Computed values

PdPtZn10 (C2/m) by hybrid DFT (HSE06) → calculated band-gap energy 0.00 eV
ordered Hg0.5Zn0.5Se0.75Te0.25 (Cm) by hybrid DFT (HSE06) → calculated band-gap energy 0.73 eV
Na2HgSiS3Se (Cm) by GW (G0W0@PBE) → calculated band-gap energy 2.17 eV
ordered ScSb0.2As0.8 (Immm) by optB86b-vdW → calculated band-gap energy 0.00 eV
Ag2HgGeS3Te (Cm) by DFT (PBEsol) → calculated band-gap energy 0.00 eV
CuAl (P4mm) by DFT (r2SCAN) → calculated band-gap energy 0.00 eV [measured: CuAl (C2/m): band gap = 0 eV (metallic, no gap)]
CaPdAs2O6 (R3) by HISS (remark: doubtful: the cell may not be fully relaxed) → calculated band-gap energy 3.13 eV
InAl2NAs2 (I-4m2) by hybrid DFT (HSE06) → calculated band-gap energy 0.32 eV
Cu2CdSiS2Te2 (C2) by HISS → calculated band-gap energy 2.18 eV
CsRbHOCl (P1), +1.5% biaxial strain in the (001) plane by HISS → calculated band-gap energy 5.48 eV
InGa2AlSbAs3 (Amm2) by r²SCANh → calculated band-gap energy 0.48 eV
MgLaPt (P4/nmm) by DFT (r2SCAN) → calculated band-gap energy 0.00 eV